Calculated properties

process e⁻ + Rh(CO) → Rh⁻ + CO (DEA, gas phase) by B2GP-PLYP-D3(BJ)//ωB97X-D3(BJ) (remark: not checked against measurements; an atom's spin-orbit lowering may be too small) → thermochemical threshold Eth(0 K) 1.37 eV